DFT results

compound	symmetry	method	remark	top optical phonon [cm⁻¹]
Cs₂CdZnP₂	P6̄m2	DFT (PBEsol)	without LO-TO splitting	319